Calculated properties

crystal  space group  case  functional  remark  net spin moment of the cell [μB]  largest spin moment on one atom [μB]
W3Se2Te4  P-6m2  Br substituting for Se, 1 in 8  MS-B86bl  doubtful  0.121  0.036